DFT results

## wurtzite GaN in #186, Fe_Ga defect, charge -1, spin 2, about Cs symmetry, nucleus: Ga with 4 N at 1.90 to 1.96 Å, 3.18 Å from the atom with the most spin, mean of 2 alike
r2SCAN on HSE06 geometries results
remark: the isotropic part lacks core polarization; in a test radical the isotropic part was over 25% off the all-electron value
A_iso(⁶⁹Ga): 3.56 MHz
Ga-69 dipolar hyperfine constant A_dip (A∥ = A_iso + 2A_dip): 0.46 MHz